monoclinic HfO2, Rh at the Hf position (Rh(Hf)), total spin moment of 3 μB in the +2 charge state and 2 μB in the +1 charge state
functional: HISS + one-dimensional multiphonon theory with HSE06 coupling
remark: the same atoms are lower as another defect; the spin is unsure; a lower electronic state was found; the host also self-traps holes; such values missed their lab check badly, and real capture can be far faster
direct multiphonon capture cross-section at 300 K (hole capture at charge +1): 2.5e-19 cm²

beta-Si3N4 (P63/m), interstitial C, net spin 0 μB at charge +2 and 1 μB at charge +1
functional: r2SCAN + one-dimensional multiphonon theory with HSE06 coupling
remark: such values missed their lab check badly, and real capture can be far faster
direct multiphonon capture cross-section at 300 K (hole capture at charge +1): 8.4e-22 cm²